First-principles data

Al(NMe2)3 adsorbed on bare monoclinic HfO2(-111), undissociated, 0.76 molecules/nm²
functional: HSE06-D3//r²SCAN+rVV10
remark: not checked against measurements; counts from the monomer, though the vapour can be largely dimers
E<sub>ads</sub> (negative for stable adsorption): -4.42 eV

α-cristobalite SiO<sub>2</sub>(101) (4.9 single silanols per nm²) with adsorbed B<sub>2</sub>H<sub>6</sub>, undissociated, 0.61 molecules/nm²
functional: HSE06-D3//r²SCAN+rVV10
remark: the same calculation in r2SCAN+rVV10 missed its lab check
E<sub>ads</sub> (negative for stable adsorption): -0.32 eV

fluorinated α-Al<sub>2</sub>O<sub>3</sub>(0001) (15.3 bridging F/nm²) with adsorbed C<sub>2</sub>H<sub>6</sub>, undissociated, 0.73 molecules/nm²
functional: HSE06-D3//r²SCAN+rVV10
remark: not checked against measurements
E<sub>ads</sub> (negative for stable adsorption): -0.21 eV

RuO4 adsorbed on β-Si3N4(0001) with 6.0 OH and 6.0 NH per nm², coverage 0.67 per nm², intact
functional: ωB97M-V//r²SCAN+rVV10
remark: not checked against measurements; the surface is metastable, as it has a lower form
E<sub>ads</sub> (negative for stable adsorption): -0.47 eV

Si<sub>2</sub>Cl<sub>6</sub> adsorbed on Si(111) with monolayer CH<sub>3</sub> termination of the top Si atoms, undissociated, 0.87 molecules/nm²
functional: ωB97M-V//r²SCAN+rVV10
remark: not checked against measurements
E<sub>ads</sub> (negative for stable adsorption): -0.47 eV

tricarbonyl(2,3-dimethylbutadiene)ruthenium adsorbed on Si0.5Ge0.5(100)-(2×1), with one H on each dimer atom, undissociated, 0.82 molecules/nm²
functional: rev-vdW-DF2//r²SCAN+rVV10
remark: not checked against measurements; one random arrangement of the alloy
E<sub>ads</sub> (negative for stable adsorption): -0.52 eV

NO on H-covered Ru(0001) (θ_H = 1 ML, fcc hollows), undissociated, 0.99 molecules/nm²
functional: r²SCAN+rVV10
remark: not checked against measurements; a bond of the surface opens
E<sub>ads</sub> (negative for stable adsorption): -1.34 eV

adsorbed AlI on Al-terminated θ-CuAl<sub>2</sub>(001)
functional: optB88-vdW//rev-vdW-DF2
remark: the same calculation in rev-vdW-DF2 missed its lab check
adsorption energy (negative values indicate binding): -1.86 eV
formation energy with Al(s), HI(g) and H<sub>2</sub>(g) as reference states: -1.54 eV

NHNH on Mo(110)
functional: r²SCAN+rVV10//rev-vdW-DF2
remark: the same calculation in rev-vdW-DF2 missed its lab check
adsorption energy (negative values indicate binding): -4.00 eV
energy of formation from NH<sub>3</sub>(g) and H<sub>2</sub>(g): -0.42 eV

NiCp2 adsorbed on Ir(111), with a quarter layer of O in fcc hollows (2×2), undissociated, 0.98 molecules/nm²
functional: r²SCAN+rVV10
remark: not checked against measurements; partly dissociated, with a bond stretched by over 18%
E<sub>ads</sub> (negative for stable adsorption): -1.80 eV

CH<sub>3</sub>CH(CH<sub>3</sub>)CH<sub>3</sub> adsorbed on the Al/Ir-terminated IrAl(110) surface
functional: r²SCAN+rVV10//rev-vdW-DF2
remark: the same calculation in rev-vdW-DF2 missed its lab check
adsorption energy (negative values indicate binding): -0.58 eV
energy of formation from CH<sub>4</sub>(g) and H<sub>2</sub>(g): 1.58 eV